Relaxed structures from a DFT study of one V atom on free-standing monolayer 1H-WSe2 with O in place of one Se of the upper face

They can include metastable forms and reference structures, such as a clean host or a free molecule. Learned potentials proposed many of the starting structures, and made any amorphous part.

A slab (OSe53VW27, net moment 3 μB), relaxed in r2SCAN+rVV10:
82
Lattice="14.8463 8.5715 0 -14.8463 8.5715 0 0 0 17" pbc="T T F"
Se -14.481 8.456 6.33
Se 11.202 8.534 6.543
Se 1.828 14.156 6.637
Se -11.406 8.575 6.747
Se -1.667 14.373 6.735
Se -9.803 5.685 6.813
Se 9.745 5.658 6.764
Se 0.002 11.433 6.793
Se 3.351 11.378 6.838
Se -3.324 11.461 6.821
Se -4.919 2.922 6.923
Se 1.576 2.897 6.935
Se 4.898 2.89 6.907
Se -6.566 5.726 6.884
Se -0.028 5.725 6.924
Se 3.261 5.693 6.939
Se 6.528 5.711 6.908
Se 4.935 8.544 6.905
Se -8.224 8.588 6.867
Se -4.949 8.598 6.87
Se -1.66 8.582 6.885
Se 1.649 8.569 6.882
Se 8.156 8.573 6.879
Se -6.652 11.433 6.881
Se 6.631 11.415 6.888
Se -3.277 5.695 6.956
Se -1.637 2.611 7.298
W 13.27 8.496 7.833
W 0.281 15.221 8.233
W -11.5 6.642 8.411
W 11.339 6.672 8.379
W -13.133 9.373 8.36
W -1.637 12.449 8.426
W 1.682 12.389 8.444
W -8.228 6.678 8.526
W 8.218 6.651 8.536
W -9.899 9.522 8.526
W -6.602 9.541 8.543
W 3.3 9.524 8.548
W -3.308 9.583 8.522
W 0 9.573 8.514
W 9.831 9.56 8.5
W -4.975 12.411 8.507
W 4.966 12.38 8.513
W -6.595 3.831 8.568
W 3.241 3.779 8.596
W 6.561 3.811 8.57
W -4.952 6.72 8.559
W -1.644 6.712 8.599
W 1.626 6.698 8.585
W 4.91 6.662 8.595
W 6.574 9.517 8.573
W -3.343 3.858 8.7
W -0.032 3.949 8.708
O 0.187 16.991 9.372
V -0.88 1.474 9.455
Se -1.566 14.472 9.922
Se 11.717 8.656 9.966
Se -11.58 8.509 10.131
Se -3.259 11.53 10.143
Se -0.009 11.525 10.122
Se 1.678 14.316 10.096
Se 1.537 2.657 10.224
Se -9.905 5.726 10.153
Se -6.605 5.749 10.22
Se 6.582 5.715 10.237
Se 9.897 5.73 10.2
Se -8.256 8.578 10.201
Se -4.943 8.64 10.211
Se 1.631 8.639 10.215
Se 4.925 8.58 10.247
Se 8.255 8.563 10.211
Se -1.655 8.67 10.203
Se -9.934 11.402 10.234
Se -6.597 11.447 10.205
Se 6.58 11.447 10.217
Se 3.288 11.461 10.168
Se 3.256 5.697 10.259
Se -3.347 5.842 10.27
Se 0.015 5.859 10.321
Se 9.847 11.408 10.26
Se -1.738 3.294 10.67

A slab (OSe53VW27, net moment 3 μB), relaxed in r2SCAN+rVV10:
82
Lattice="14.8463 8.5715 0 -14.8463 8.5715 0 0 0 17" pbc="T T F"
Se -1.664 2.956 6.685
Se 1.661 2.956 6.685
Se -11.411 8.486 6.651
Se 11.409 8.486 6.651
Se -6.59 5.718 6.769
Se -3.312 5.727 6.775
Se 3.309 5.726 6.776
Se 6.587 5.718 6.769
Se -0.001 5.751 6.772
Se -8.176 8.558 6.751
Se -4.919 8.583 6.783
Se -1.642 8.589 6.8
Se 1.64 8.588 6.8
Se 4.917 8.582 6.783
Se 8.174 8.558 6.751
Se -9.871 11.432 6.762
Se -6.579 11.434 6.779
Se -3.281 11.45 6.812
Se 3.278 11.45 6.812
Se 6.576 11.434 6.779
Se 9.869 11.432 6.762
Se -0.001 11.46 6.841
Se -4.95 14.274 6.81
Se 4.947 14.274 6.81
Se -1.59 14.341 6.905
Se 1.587 14.341 6.905
Se -0.001 0.095 7.151
W -12.828 9.662 8.315
W 12.827 9.663 8.315
W -6.612 3.816 8.435
W -3.3 3.807 8.418
W 3.297 3.807 8.418
W 6.609 3.816 8.435
W -0.002 3.854 8.426
W -8.219 6.673 8.442
W -4.949 6.674 8.446
W 4.946 6.674 8.446
W 8.216 6.673 8.442
W -9.825 9.492 8.406
W -6.572 9.526 8.444
W 6.569 9.525 8.444
W 9.822 9.492 8.406
W -11.52 6.695 8.481
W -1.652 6.667 8.451
W 1.65 6.666 8.451
W 11.518 6.695 8.481
W -3.291 9.531 8.467
W -0.001 9.53 8.479
W 3.289 9.53 8.467
W -4.953 12.373 8.468
W -1.666 12.392 8.51
W 1.663 12.392 8.51
W 4.951 12.373 8.468
W -0.001 15.217 8.698
V -0.001 0.89 9.691
Se -1.62 2.851 10.146
Se 1.617 2.851 10.145
Se -9.86 5.719 10.121
Se -6.589 5.711 10.112
Se -3.308 5.699 10.105
Se -0.001 5.726 10.115
Se 3.305 5.698 10.105
Se 6.586 5.711 10.112
Se 9.858 5.719 10.121
Se -11.464 8.596 10.121
Se -8.208 8.571 10.11
Se -4.94 8.57 10.122
Se -1.653 8.562 10.132
Se 1.65 8.562 10.132
Se 4.938 8.57 10.122
Se 8.206 8.571 10.11
Se 11.462 8.597 10.121
Se -9.88 11.413 10.074
Se -6.608 11.427 10.118
Se 6.605 11.427 10.118
Se 9.878 11.413 10.074
Se -3.321 11.417 10.151
Se -0.001 11.427 10.16
Se 3.318 11.417 10.151
Se -1.738 14.257 10.211
Se 1.736 14.257 10.211
O -0.001 16.472 10.349

A slab (OSe53VW27, net moment 3 μB), relaxed in r2SCAN+rVV10:
82
Lattice="14.8463 8.5715 0 -14.8463 8.5715 0 0 0 17" pbc="T T F"
Se 11.235 8.426 6.605
Se -11.31 8.457 6.716
Se -0.042 0.033 6.769
Se -1.626 2.921 6.924
Se -6.558 5.713 6.907
Se -3.281 5.731 6.932
Se 3.258 5.707 6.943
Se 6.542 5.687 6.914
Se 0.001 5.865 6.857
Se 8.106 8.533 6.861
Se -8.158 8.552 6.902
Se -4.903 8.583 6.93
Se 4.88 8.558 6.919
Se -9.897 11.419 6.909
Se -6.6 11.409 6.913
Se 3.282 11.438 6.92
Se 6.582 11.405 6.894
Se 9.86 11.433 6.872
Se -3.282 11.461 6.935
Se -0.009 11.461 6.946
Se -5.013 14.222 6.887
Se 5.02 14.224 6.879
Se -1.599 14.339 6.922
Se 1.656 14.297 6.908
Se 1.636 2.808 6.976
Se -1.652 8.62 6.957
Se 1.633 8.613 6.955
W 12.641 9.379 8.344
W -11.452 6.644 8.528
W 11.478 6.689 8.499
W -12.827 9.214 8.473
W -9.837 9.478 8.549
W 9.772 9.476 8.495
W 0.075 15.387 8.548
V -0.056 1.731 8.568
W -3.334 3.799 8.56
W 3.32 3.791 8.593
W -0.004 4.147 8.619
W -8.21 6.643 8.564
W 8.197 6.649 8.553
W -4.924 6.674 8.593
W -1.635 6.706 8.619
W 1.623 6.705 8.624
W 4.907 6.659 8.594
W -6.556 9.518 8.59
W 6.536 9.505 8.568
W -3.293 9.568 8.614
W -0.007 9.568 8.623
W 3.283 9.553 8.605
W -8.255 12.352 8.58
W -4.967 12.365 8.584
W 1.655 12.414 8.591
W 4.96 12.359 8.572
W 8.236 12.364 8.556
W -1.646 12.45 8.598
O -14.432 8.564 9.566
Se -1.648 2.739 10.175
Se 1.622 2.746 10.185
Se -6.579 5.691 10.237
Se 6.577 5.695 10.239
Se 9.874 5.715 10.208
Se -8.196 8.546 10.236
Se 8.177 8.549 10.218
Se 11.389 8.521 10.243
Se -9.893 11.387 10.241
Se 6.598 11.409 10.236
Se 9.864 11.38 10.201
Se 4.994 14.252 10.23
Se 1.675 14.364 10.221
Se -1.61 14.452 10.194
Se -3.297 5.681 10.253
Se 3.282 5.689 10.268
Se -11.389 8.477 10.307
Se -4.925 8.574 10.272
Se -1.662 8.62 10.287
Se 1.649 8.622 10.286
Se 4.917 8.565 10.263
Se -6.603 11.42 10.258
Se -3.292 11.492 10.269
Se -0.004 11.499 10.269
Se 3.299 11.464 10.263
Se -0.009 5.85 10.395

A slab (OSe53VW27, net moment 1 μB), relaxed in r2SCAN+rVV10:
82
Lattice="14.8463 8.5715 0 -14.8463 8.5715 0 0 0 17" pbc="T T F"
Se 0 0.013 6.214
Se -4.958 2.872 6.416
Se -1.662 2.867 6.38
Se 1.656 2.863 6.396
Se 4.954 2.873 6.42
Se -9.899 5.725 6.413
Se -6.604 5.729 6.433
Se -3.305 5.721 6.427
Se -0.003 5.728 6.413
Se 3.3 5.721 6.427
Se 6.595 5.729 6.43
Se 9.891 5.724 6.407
Se -11.55 8.595 6.397
Se -8.253 8.589 6.427
Se -4.952 8.582 6.436
Se -1.654 8.58 6.431
Se 1.648 8.579 6.433
Se 4.945 8.583 6.436
Se 8.245 8.587 6.424
Se 11.542 8.598 6.374
Se -6.599 11.438 6.43
Se -3.299 11.438 6.424
Se -0.003 11.433 6.416
Se 3.291 11.44 6.427
Se 6.592 11.44 6.431
Se -1.642 14.288 6.373
Se 1.64 14.29 6.379
W -1.583 0.923 7.981
W 1.563 0.916 7.987
W 11.567 6.691 8.044
W -0.004 15.329 7.98
W -6.601 3.819 8.093
W -3.296 3.799 8.076
W -0.007 3.805 8.061
W 3.292 3.809 8.078
W 6.6 3.824 8.092
W -11.567 6.683 8.061
W -8.262 6.683 8.091
W -4.95 6.673 8.098
W -1.651 6.668 8.09
W 1.645 6.667 8.091
W 4.944 6.675 8.099
W 8.256 6.682 8.086
W -9.913 9.538 8.078
W -6.605 9.535 8.099
W -3.3 9.539 8.097
W -0.004 9.537 8.093
W 3.293 9.539 8.098
W 6.6 9.536 8.097
W 9.916 9.537 8.074
W -4.943 12.4 8.086
W -1.641 12.41 8.074
W 1.631 12.41 8.075
W 4.938 12.4 8.091
O 14.812 8.564 9.063
Se -1.614 2.782 9.718
Se -9.924 5.738 9.748
Se -0.005 5.7 9.748
Se 9.929 5.746 9.737
Se 11.635 8.589 9.704
Se -0.005 11.457 9.75
Se -1.602 14.372 9.704
Se 1.59 14.374 9.717
Se 1.588 2.812 9.767
Se -4.939 2.859 9.75
Se 4.938 2.864 9.752
Se -6.609 5.727 9.759
Se -3.294 5.7 9.753
Se 3.288 5.706 9.759
Se 6.606 5.729 9.758
Se -11.629 8.561 9.766
Se -8.273 8.586 9.759
Se -4.951 8.583 9.763
Se -1.651 8.577 9.758
Se 1.644 8.576 9.759
Se 4.946 8.584 9.763
Se 8.271 8.586 9.751
Se -6.593 11.447 9.758
Se 6.591 11.445 9.759
Se -3.286 11.461 9.751
Se 3.277 11.46 9.753
V 0.849 0.505 10.786

A slab (OSe53VW27, net moment 3 μB), relaxed in r2SCAN+rVV10:
82
Lattice="14.8463 8.5715 0 -14.8463 8.5715 0 0 0 17" pbc="T T F"
Se -0.157 17.04 6.113
Se 3.308 5.879 6.342
Se -1.71 14.19 6.345
Se -9.909 5.732 6.445
Se 6.625 5.742 6.435
Se -11.543 8.584 6.405
Se 8.265 8.602 6.444
Se 11.521 8.591 6.421
Se 4.98 8.659 6.422
Se -9.776 11.417 6.353
Se -3.304 11.374 6.447
Se 0 11.388 6.439
Se 3.307 11.444 6.441
Se 1.641 14.246 6.372
Se -4.961 14.263 6.41
Se -4.923 2.877 6.482
Se -6.589 5.732 6.49
Se -3.265 5.685 6.525
Se -4.944 8.547 6.489
Se -1.638 8.525 6.497
Se -8.246 8.577 6.461
Se 1.645 8.571 6.487
Se -6.573 11.42 6.454
Se 6.62 11.472 6.46
Se -1.553 2.853 6.581
Se 0.033 5.604 6.608
Se 1.744 2.806 6.814
W -0.083 15.213 7.944
W 3.631 4.042 7.992
W -13.461 9.154 7.961
W -3.3 15.212 8.049
W -6.589 3.824 8.145
W -8.274 6.688 8.134
W 8.276 6.682 8.093
W 4.983 6.767 8.077
W 13.263 9.381 8.05
W -6.603 9.524 8.139
W -3.294 9.505 8.147
W 0.002 9.525 8.144
W 9.907 9.528 8.124
W -9.87 9.564 8.122
W 3.321 9.556 8.117
W 6.62 9.564 8.116
W -8.228 12.388 8.1
W -4.929 12.375 8.107
W -1.656 12.357 8.088
W 1.635 12.388 8.089
W 4.945 12.406 8.116
W 3.245 15.26 8.063
W -3.289 3.766 8.179
W -4.939 6.658 8.168
W -1.627 6.655 8.194
W 1.694 6.676 8.165
W 0.039 3.759 8.389
O -0.103 16.932 9.048
V 2.447 2.354 9.244
Se 6.62 5.755 9.745
Se 11.6 8.513 9.747
Se -1.639 14.302 9.712
Se 1.553 14.345 9.7
Se -1.694 2.667 9.831
Se 4.954 2.872 9.848
Se -6.622 5.728 9.811
Se -3.291 5.684 9.844
Se -9.964 5.751 9.766
Se 3.398 5.781 9.783
Se -11.661 8.618 9.79
Se -8.27 8.586 9.804
Se -4.954 8.575 9.817
Se -1.641 8.585 9.83
Se 1.682 8.607 9.802
Se 4.979 8.625 9.784
Se 8.265 8.573 9.78
Se -3.287 11.433 9.785
Se 9.887 11.408 9.82
Se -6.585 11.45 9.783
Se 0 11.45 9.776
Se 3.286 11.467 9.776
Se 6.593 11.457 9.794
Se -4.924 14.292 9.753
Se 0.038 5.786 9.885
Se 1.123 3.12 10.886

A slab (OSe53VW27, net moment 3 μB), relaxed in r2SCAN+rVV10:
82
Lattice="14.8463 8.5715 0 -14.8463 8.5715 0 0 0 17" pbc="T T F"
Se 14.658 8.464 6.595
Se 3.311 5.921 6.815
Se -8.062 8.479 6.817
Se -1.669 2.831 6.874
Se 1.662 2.851 6.939
Se -9.864 5.726 6.929
Se -6.54 5.676 6.937
Se -3.265 5.697 6.932
Se 0.026 5.739 6.925
Se 6.578 5.727 6.948
Se 9.848 5.686 6.918
Se -4.884 8.547 6.948
Se 11.457 8.547 6.854
Se -11.545 8.584 6.942
Se -1.629 8.573 6.932
Se 1.645 8.643 6.937
Se 4.958 8.64 6.948
Se 8.22 8.574 6.927
Se -6.597 11.405 6.949
Se -3.31 11.406 6.929
Se -0.013 11.44 6.918
Se 6.608 11.447 6.932
Se 9.899 11.413 6.916
Se 3.3 11.47 6.934
Se -1.715 14.221 6.856
Se 1.617 14.285 6.878
Se 4.952 2.859 7.009
W 1.211 0.701 8.441
W 11.52 6.652 8.54
W 13.18 9.405 8.464
W -0.112 15.286 8.466
V 3.273 1.889 8.598
W -3.283 3.765 8.575
W -0.037 3.8 8.552
W 6.636 3.832 8.619
W 3.283 4.25 8.603
W -4.9 6.635 8.608
W -8.166 6.662 8.602
W -1.621 6.668 8.596
W 1.685 6.74 8.6
W 4.927 6.738 8.616
W 8.229 6.679 8.6
W -9.523 9.291 8.606
W -6.546 9.47 8.617
W -3.26 9.518 8.61
W 9.887 9.51 8.579
W -0.008 9.56 8.602
W 3.295 9.582 8.609
W 6.611 9.561 8.61
W -4.948 12.36 8.601
W -1.667 12.382 8.582
W 1.619 12.419 8.578
W 4.964 12.406 8.598
W 8.274 12.357 8.602
W 3.272 15.212 8.556
O 14.621 8.443 9.592
Se -1.627 2.733 10.193
Se 1.591 2.779 10.182
Se 4.937 2.851 10.222
Se -9.903 5.744 10.242
Se 0.022 5.694 10.239
Se 9.9 5.717 10.242
Se 11.575 8.545 10.213
Se -11.642 8.562 10.184
Se -1.66 14.327 10.214
Se 1.552 14.371 10.196
Se -6.544 5.671 10.273
Se -3.25 5.666 10.258
Se 6.592 5.738 10.276
Se -4.878 8.542 10.279
Se -1.621 8.565 10.277
Se 1.639 8.64 10.272
Se 4.957 8.647 10.279
Se 8.256 8.579 10.269
Se -6.581 11.413 10.277
Se -3.289 11.433 10.27
Se 9.927 11.399 10.257
Se -0.011 11.47 10.259
Se 3.281 11.496 10.259
Se 6.607 11.456 10.277
Se 3.295 5.91 10.402
Se -8.078 8.472 10.405

A slab (OSe53VW27, net moment 3 μB), relaxed in r2SCAN+rVV10:
82
Lattice="14.8463 8.5715 0 -14.8463 8.5715 0 0 0 17" pbc="T T F"
Se 14.699 8.49 6.64
Se -1.902 14.15 6.713
Se -9.717 5.647 6.846
Se 3.295 5.966 6.832
Se -4.912 2.848 6.932
Se -1.62 2.831 6.892
Se 1.684 3.038 6.888
Se -6.495 5.679 6.946
Se -3.242 5.699 6.949
Se 6.527 5.726 6.931
Se 9.761 5.682 6.891
Se 0.02 5.799 6.93
Se -11.358 8.514 6.866
Se -8.084 8.488 6.859
Se -4.903 8.546 6.949
Se -1.638 8.607 6.928
Se 8.224 8.574 6.916
Se 11.479 8.559 6.875
Se 1.637 8.699 6.93
Se 4.95 8.671 6.94
Se -6.66 11.405 6.935
Se -3.369 11.387 6.919
Se 6.648 11.431 6.943
Se -0.015 11.499 6.907
Se 3.296 11.522 6.93
Se 1.621 14.443 6.927
Se 4.84 2.839 7.016
W -13.303 8.093 8.445
W -0.462 15.159 8.412
V 2.937 1.782 8.548
W 13.214 9.441 8.486
W -3.399 15.178 8.516
W -6.54 3.792 8.613
W -3.238 3.764 8.595
W 6.553 3.822 8.598
W -0.024 3.86 8.564
W 3.215 4.229 8.584
W -11.218 6.563 8.571
W -8.144 6.626 8.612
W -4.88 6.644 8.62
W -1.618 6.713 8.604
W 8.18 6.676 8.586
W 1.673 6.806 8.596
W 4.919 6.768 8.603
W -9.624 9.334 8.594
W -6.564 9.492 8.613
W -3.286 9.521 8.606
W 6.622 9.549 8.607
W 9.886 9.504 8.579
W -0.021 9.616 8.593
W 3.292 9.632 8.602
W -5.013 12.367 8.582
W -1.723 12.406 8.551
W 4.997 12.406 8.603
W 1.617 12.483 8.565
O -0.211 16.943 9.493
Se 1.55 14.536 10.097
Se -1.562 2.732 10.215
Se 4.825 2.837 10.159
Se 1.666 2.986 10.225
Se 9.823 5.709 10.234
Se 0.027 5.765 10.247
Se -11.476 8.535 10.238
Se 11.577 8.53 10.19
Se -3.339 11.438 10.247
Se -0.025 11.542 10.234
Se -9.76 5.666 10.349
Se -6.502 5.675 10.29
Se -3.224 5.677 10.269
Se 6.543 5.728 10.262
Se -4.897 8.558 10.282
Se -1.627 8.613 10.277
Se 8.255 8.566 10.269
Se 1.63 8.7 10.267
Se 4.946 8.669 10.271
Se -6.646 11.427 10.263
Se 6.64 11.431 10.276
Se 9.958 11.39 10.263
Se 3.265 11.545 10.252
Se -1.808 14.275 10.276
Se 3.287 5.946 10.36
Se -8.11 8.496 10.36

A slab (OSe53VW27, net moment 3 μB), relaxed in r2SCAN+rVV10:
82
Lattice="14.8463 8.5715 0 -14.8463 8.5715 0 0 0 17" pbc="T T F"
Se 1.645 3.035 6.495
Se 14.765 8.577 6.596
Se -1.695 2.835 6.692
Se -4.97 2.879 6.74
Se -3.278 5.722 6.748
Se -0.004 5.743 6.725
Se 3.307 5.734 6.729
Se 6.575 5.744 6.727
Se 9.862 5.723 6.711
Se -11.331 8.519 6.653
Se -4.893 8.571 6.741
Se 8.201 8.598 6.73
Se 11.483 8.583 6.705
Se -9.843 11.418 6.712
Se -6.574 11.442 6.72
Se -1.68 14.276 6.698
Se -9.891 5.738 6.821
Se -6.581 5.724 6.764
Se -8.168 8.567 6.764
Se -1.607 8.599 6.764
Se 1.657 8.614 6.782
Se 4.912 8.617 6.772
Se -3.274 11.439 6.754
Se 0.044 11.5 6.808
Se 3.259 11.514 6.827
Se 6.572 11.461 6.786
Se 1.65 14.457 6.937
V -13.074 9.576 7.807
W -0.021 3.766 8.316
W 3.318 3.758 8.327
W -6.591 3.824 8.431
W -3.291 3.799 8.398
W 6.617 3.832 8.385
W -4.916 6.671 8.42
W -1.629 6.673 8.416
W 1.651 6.662 8.404
W 4.935 6.683 8.411
W 8.225 6.687 8.389
W 11.51 6.664 8.375
W -9.805 9.54 8.43
W -6.524 9.544 8.401
W -3.266 9.532 8.419
W 6.58 9.539 8.43
W 9.857 9.533 8.392
W 13.151 9.486 8.354
W -4.948 12.401 8.393
W -1.653 12.42 8.432
W -8.2 6.67 8.454
W 0.013 9.562 8.452
W 3.286 9.57 8.461
W 4.946 12.409 8.478
W 1.634 12.483 8.501
W -0.245 15.349 8.456
W -11.402 6.799 8.578
O 14.322 8.402 9.682
Se 1.623 2.557 9.845
W -13.415 8.534 9.783
Se -1.619 2.794 10.027
Se 4.966 2.893 10.045
Se 0.019 5.64 10.038
Se 3.284 5.646 10.037
Se 11.5 8.577 10.038
Se -4.935 2.855 10.073
Se -6.545 5.719 10.107
Se -3.266 5.699 10.077
Se 6.591 5.728 10.062
Se 9.866 5.734 10.053
Se -8.116 8.605 10.081
Se -4.9 8.579 10.083
Se -1.629 8.573 10.097
Se 1.649 8.56 10.102
Se 4.935 8.576 10.099
Se 8.233 8.575 10.074
Se -3.309 11.444 10.075
Se 6.615 11.431 10.109
Se -6.583 11.457 10.061
Se -0.015 11.479 10.126
Se 3.279 11.481 10.147
Se -1.763 14.299 10.125
Se -9.808 5.704 10.17
Se 1.578 14.498 10.194
Se -11.064 8.53 10.505

A slab (OSe53VW27, net moment 3 μB), relaxed in r2SCAN+rVV10:
82
Lattice="14.8463 8.5715 0 -14.8463 8.5715 0 0 0 17" pbc="T T F"
Se 14.591 8.424 6.58
Se 1.672 3.209 6.702
Se -11.234 8.417 6.703
Se 9.861 5.694 6.946
Se 11.453 8.568 6.898
Se -1.7 14.207 6.899
Se -4.953 2.865 6.986
Se -1.653 2.853 6.953
Se 4.968 2.869 6.967
Se -6.575 5.702 6.998
Se -3.29 5.706 7
Se 6.594 5.732 6.965
Se -0.02 5.76 7
Se 3.327 5.807 6.968
Se -8.155 8.551 6.968
Se -4.918 8.551 7.002
Se -1.643 8.578 7.002
Se 1.65 8.599 6.998
Se 4.946 8.61 7.003
Se 8.219 8.579 6.976
Se -6.586 11.417 6.966
Se -3.308 11.401 6.976
Se 0.003 11.422 6.986
Se 3.296 11.442 7.001
Se 6.606 11.433 7.002
Se 4.977 14.247 7
Se 1.643 14.285 6.953
V 1.667 0.966 7.358
W 13.171 9.434 8.506
W -0.091 15.262 8.506
W -3.283 3.783 8.647
W 0.034 3.798 8.611
W 6.619 3.822 8.623
W 3.292 3.878 8.592
W -11.542 6.702 8.611
W 8.241 6.67 8.634
W 11.531 6.658 8.572
W -9.842 9.485 8.591
W 9.882 9.513 8.631
W -4.95 12.374 8.633
W -1.667 12.374 8.631
W 1.634 12.41 8.647
W -6.589 3.806 8.669
W -4.932 6.649 8.674
W -8.22 6.663 8.654
W -1.656 6.68 8.671
W 1.659 6.694 8.654
W 4.965 6.695 8.653
W -6.566 9.525 8.653
W -3.288 9.523 8.668
W 0.001 9.535 8.669
W 3.291 9.548 8.674
W 6.603 9.535 8.668
W 4.956 12.371 8.671
W 1.377 0.798 9.473
O 14.561 8.407 9.618
Se -1.599 2.742 10.243
Se 4.944 2.855 10.232
Se 11.576 8.553 10.247
Se -1.652 14.321 10.246
Se 1.575 14.388 10.243
Se -9.913 5.722 10.297
Se -6.59 5.708 10.338
Se -3.281 5.677 10.334
Se -0.002 5.699 10.297
Se 3.321 5.739 10.305
Se 6.609 5.712 10.309
Se 9.911 5.723 10.279
Se -8.216 8.58 10.305
Se -4.933 8.565 10.332
Se -1.643 8.579 10.342
Se 1.648 8.583 10.338
Se 4.951 8.59 10.333
Se 8.258 8.562 10.317
Se -6.595 11.44 10.308
Se -3.303 11.443 10.317
Se 6.608 11.432 10.342
Se 9.918 11.406 10.315
Se -0.01 11.458 10.316
Se 3.276 11.464 10.333
Se 1.696 3.027 10.42
Se -11.379 8.529 10.418

A slab (OSe53VW27, net moment 1 μB), relaxed in r2SCAN+rVV10:
82
Lattice="14.8463 8.5715 0 -14.8463 8.5715 0 0 0 17" pbc="T T F"
Se -4.978 2.88 6.62
Se -1.655 2.971 6.585
Se 11.446 8.526 6.582
Se -0.062 0.043 6.74
Se 1.644 2.793 6.74
Se 4.933 2.867 6.707
Se -9.89 5.715 6.657
Se -6.6 5.739 6.651
Se 0.01 5.721 6.695
Se 3.283 5.685 6.712
Se 6.585 5.71 6.693
Se -3.309 5.755 6.661
Se -11.548 8.581 6.692
Se -8.241 8.59 6.673
Se -4.939 8.611 6.679
Se -1.648 8.592 6.695
Se 1.636 8.571 6.697
Se 4.922 8.552 6.678
Se 8.209 8.566 6.659
Se -6.599 11.447 6.696
Se -0.013 11.447 6.709
Se 3.289 11.422 6.674
Se 6.58 11.426 6.651
Se -3.276 11.465 6.713
Se -4.947 14.28 6.693
Se -1.592 14.332 6.741
Se 1.644 14.291 6.693
W -1.864 1.076 8.191
W -6.611 3.822 8.308
W -3.337 3.824 8.294
W -11.519 6.656 8.343
W -8.243 6.673 8.326
W -4.958 6.694 8.328
W -1.653 6.676 8.348
W 8.241 6.673 8.346
W 11.541 6.689 8.35
W -6.594 9.537 8.35
W 3.293 9.522 8.35
W 6.573 9.526 8.327
W 9.867 9.556 8.292
W 4.949 12.382 8.326
W -0.016 3.809 8.351
W 3.279 3.785 8.39
W 6.593 3.813 8.366
W 1.647 6.668 8.369
W 4.936 6.658 8.362
W -13.182 9.424 8.404
W -9.881 9.522 8.356
W -3.293 9.546 8.363
W -0.003 9.535 8.368
W -4.947 12.39 8.368
W -1.634 12.421 8.391
W 1.663 12.377 8.357
W 0.097 15.287 8.405
O -14.269 8.251 9.742
Se 1.598 2.781 10.047
Se -4.975 2.876 9.973
Se -1.68 2.904 10.012
Se -9.872 5.705 10
Se -6.599 5.719 9.986
Se -3.323 5.717 9.985
Se -0.009 5.717 10.019
Se 3.288 5.704 10.039
Se 6.598 5.724 10.024
Se 9.893 5.728 10.018
Se -11.481 8.539 10.034
Se -8.23 8.565 10.011
Se -4.948 8.582 10.014
Se -1.654 8.574 10.026
Se 1.649 8.578 10.028
Se 4.943 8.573 10.014
Se 8.235 8.598 9.984
Se 11.487 8.582 10.009
Se -9.897 11.419 10.036
Se -6.6 11.433 10.028
Se 0.012 11.442 10.037
Se 3.318 11.425 10.011
Se 6.598 11.435 9.986
Se -3.291 11.452 10.04
Se 1.714 14.256 10.035
Se -1.607 14.381 10.048
V 13.957 9.079 10.418

A slab (OSe53VW27, net moment 3 μB), relaxed in r2SCAN+rVV10:
82
Lattice="14.8463 8.5715 0 -14.8463 8.5715 0 0 0 17" pbc="T T F"
Se 0.398 16.652 6.475
Se -1.885 3.465 6.633
Se 1.521 2.779 6.881
Se -11.432 8.495 6.942
V -0.786 1.452 6.997
Se 4.931 2.849 7.023
Se 3.269 5.708 7.032
Se -0.029 5.856 7.008
Se 1.722 14.098 7.042
Se -6.623 5.745 7.118
Se 6.608 5.727 7.074
Se 9.947 5.76 7.106
Se -3.418 5.887 7.1
Se -8.233 8.574 7.091
Se -4.981 8.63 7.132
Se -1.685 8.63 7.115
Se 1.639 8.593 7.103
Se 4.947 8.56 7.091
Se 8.287 8.592 7.097
Se -3.309 11.442 7.122
Se -0.009 11.401 7.12
Se 3.312 11.378 7.11
Se 6.582 11.416 7.102
Se -6.602 11.453 7.095
Se 9.824 11.468 7.06
Se -1.647 14.231 7.054
Se 4.983 14.235 7.075
Se 11.804 8.753 7.246
W -0.154 3.888 8.545
W -13.228 9.29 8.461
W 3.216 3.753 8.634
W 0.077 15.17 8.609
W 6.561 3.814 8.725
W -3.41 3.914 8.682
W 4.925 6.639 8.727
W -1.68 6.712 8.746
W 1.628 6.657 8.721
W -9.936 9.516 8.699
W 3.306 15.202 8.685
W -8.277 6.674 8.768
W -5.01 6.74 8.808
W 8.267 6.683 8.751
W -0.015 9.519 8.789
W 3.304 9.495 8.777
W 6.6 9.508 8.759
W -6.63 9.564 8.781
W -3.325 9.557 8.804
W 9.919 9.603 8.755
W 1.666 12.317 8.784
W -4.956 12.412 8.768
W -1.644 12.385 8.779
W 4.941 12.358 8.774
W 8.215 12.397 8.767
W -3.215 15.268 8.766
W 13.453 9.358 9.087
O 0.184 16.95 9.653
Se 1.48 2.696 10.142
Se -1.695 2.921 10.318
Se 4.844 2.856 10.341
Se 3.25 5.617 10.348
Se -11.657 8.561 10.313
Se -4.959 2.909 10.416
Se -0.025 5.666 10.353
Se 6.583 5.712 10.393
Se -3.333 5.755 10.422
Se 9.934 5.754 10.414
Se 1.644 8.527 10.43
Se 4.953 8.52 10.421
Se -8.317 8.6 10.415
Se 8.275 8.588 10.413
Se 6.588 11.409 10.436
Se -6.644 11.478 10.425
Se -1.553 14.342 10.399
Se 1.65 14.292 10.377
Se 4.911 14.288 10.415
Se -6.649 5.729 10.453
Se -4.995 8.631 10.476
Se -1.669 8.576 10.455
Se 11.508 8.561 10.525
Se -0.007 11.418 10.458
Se 3.31 11.392 10.458
Se -3.313 11.475 10.454
